{"formula": "pentamolybdenum trisilicide", "sg": "I4/mcm", "case": "Si monovacancy (VSi)", "xc": "DFT (r2SCAN)", "remark": "this method missed its lab check on diffusion in compounds", "effective formation energy at 300 °C and exact stoichiometry [eV]": 1.52}
{"formula": "amorphous indium gallium zinc oxide with an atomic ratio of In:Ga:Zn = 1:1:2", "case": "O atom (bonded to 2 Ga and 1 Zn at 1.84 to 1.97 Å) (the higher in coupling of 2 such), defect-free, quenched sample 5", "xc": "r2SCAN with semicore states", "remark": "such values missed their lab check; a learned potential made the glass", "C_Q(¹⁷O) [MHz]": 4.23}
{"formula": "gas-phase abstraction Ru(EtCp)(dmpd) + H → Ru(cyclo[C(CH2CH2)CHCHCHCH])(dmpd) + H2", "case": "dmpd: 2,4-dimethylpentadienyl", "xc": "transition-state theory with Eckart tunneling on r2SCAN-D4//ωB97X-D3(BJ)", "remark": "not checked against measurements", "common logarithm of the high-pressure limiting rate coefficient in cm³ molecule⁻¹ s⁻¹ at 100 °C": -12.7, "common logarithm of the high-pressure limiting rate coefficient in cm³ molecule⁻¹ s⁻¹ at 200 °C": -12.3, "common logarithm of the high-pressure limiting rate coefficient in cm³ molecule⁻¹ s⁻¹ at 300 °C": -12.0, "common logarithm of the high-pressure limiting rate coefficient in cm³ molecule⁻¹ s⁻¹ at 400 °C": -11.7}
{"formula": "gas-phase insertion reaction of SiCl2 with SiCl(CH3)3 giving CH3SiCl(CH3)SiCl2CH3", "xc": "transition-state theory with Eckart tunneling on PBE0-D3(BJ)//ωB97X-D3(BJ)", "remark": "the same calculation in ωB97M-V missed its lab check on rates; may be far slower at low pressure", "common logarithm of the high-pressure limiting rate coefficient in cm³ molecule⁻¹ s⁻¹ at 100 °C": -27.8, "common logarithm of the high-pressure limiting rate coefficient in cm³ molecule⁻¹ s⁻¹ at 200 °C": -25.2, "common logarithm of the high-pressure limiting rate coefficient in cm³ molecule⁻¹ s⁻¹ at 300 °C": -23.5, "common logarithm of the high-pressure limiting rate coefficient in cm³ molecule⁻¹ s⁻¹ at 400 °C": -22.3}
{"formula": "post-reaction complex for the gas-phase ligand metathesis HfI4 + Al(CH3)3 → Hf(CH3)I3 + Al(CH3)2I", "case": "singlet", "xc": "PBE0-D3(BJ)//ωB97X-D3(BJ)", "remark": "not checked against measurements", "H(298 K) − ΣH(free reactants, 298 K) [kJ mol⁻¹]": -63.3}
{"formula": "isolated Sn⁰–I⁰ atom pair", "case": "lowest electronic state found, relative to the separate atoms", "xc": "scalar-relativistic LDA", "remark": "not checked against measurements", "interaction energy at a separation of 2.4 Å [eV]": -3.240}
{"formula": "amorphous indium gallium zinc oxide with an atomic ratio of In:Ga:Zn = 5:1:3", "case": "O atom (bonded to 2 In and 1 Ga; 3.30 Å from the defect) at an O vacancy holding one H (charge +1; as H on metal; the missing O was bonded to 1 Ga and 2 Zn; nearest metals Ga at 1.8 Å, Zn at 2.0 Å, Zn at 2.3 Å, Zn at 2.9 Å and Zn at 3.2 Å)", "xc": "DFT (r2SCAN)", "remark": "such values missed their lab check; a learned potential made the glass", "C_Q(¹⁷O) [MHz]": -4.05, "asymmetry parameter of the nuclear quadrupole interaction": 0.82}
{"formula": "methylated amorphous SiO2 with 2.8 Si-CH3/nm² and 1.4 OH/nm² (model of SiOCH)", "case": "(cyclopentadienyl)tris(dimethylamido)hafnium adsorbed, 1.45 nm² cell", "xc": "ωB97M-V//r2SCAN+rVV10", "remark": "not checked against measurements; one patch of a glass that a learned potential made; the slab may have a lower form", "non-dissociative adsorption energy (negative if bound) [eV]": -1.04}